r²SCAN gives Cs2KCrF6 (space group Fm-3m) a heat of formation of -3.17 eV per atom.